Computed values

Na2SrZn (space group P4mm) by r²SCAN => net magnetization 0.0 Bohr magnetons per atom
LaLuSe3 (space group Cmcm) by HSE => calculated smallest direct gap 1.65 eV
PtZnGe (space group R-3m) by anisotropic Eliashberg theory in r2SCAN => anisotropic Migdal–Eliashberg critical temperature Tc calculated with r²SCAN 0.8 K
S8V3 (space group P-3m1) by r²SCAN => calculated E_gap 0.0 eV